First-principles data

formula; symmetry; system; functional; remark; result
Hf2InC MAX phase; P63/mmc; Hg at the In position, site fraction 1/8; rev-vdW-DF2; -; DOS within ~0.4 eV of EF 0.297 states/eV per atom
Hf5Al2C3; R-3m; Nb substituting for Hf (site 3 of 3), 20% Nb; DFT (PBEsol); -; DOS within ~0.4 eV of EF 0.308 states/eV per atom
GeSi4C; Imm2; neutral Si-on-Ge antisite, 30-atom cell; DFT (PBE); -; DOS within ~0.4 eV of EF 0.061 states/eV per atom
orthorhombic titanium niobium silicide TiNbSi2; Immm; As at the Si position, (001) biaxial strain ε∥ = +0.5% (ordered-cell indexing), 25% As; PBEsol+SOC; -; DOS within ~0.4 eV of EF 0.524 states/eV per atom
C14 ZrMn2; P63/mmc; -; DFT (PBEsol); -; "DOS within ~0.4 eV of EF 1.293 states/eV per atom; near-EF spin polarization 11.91 %; highest spin magnetic moment among all atomic sites 0.825 Bohr magnetons"
cubic intermetallic SrCa3Pb12; Im-3m; neutral N in an interstitial position, calculated in a cell of 32 atoms; PBE+D3(BJ); doubtful; DOS within ~0.4 eV of EF 0.604 states/eV per atom
orthorhombic intermetallic BaCaAl8; Cmmm; K at the Ba position, site fraction 1/4; WC; -; DOS within ~0.4 eV of EF 0.287 states/eV per atom
monoclinic HfZr4C2N3; Cm; Cl at the C position (next to 3 Hf and 3 Zr), site fraction 1/6; PBE+rVV10L; -; DOS within ~0.4 eV of EF 0.284 states/eV per atom